compound & symmetry & method & elastic shear modulus [GPa] & Young's modulus (Y) [GPa] \\
\hline
cubic Gd$_{3}$PbC & Pm$\bar{3}$m & DFT (r2SCAN) & 55 & 134 \\